* PbCr2O5 (P21/m): r2SCAN (remark: not the ground state; doubtful) direction-averaged hole mass mh (harmonic mean) 1.556 m₀
* TiNiCu2 (F-43m): r2SCAN volume per atom 12.3 Å³/atom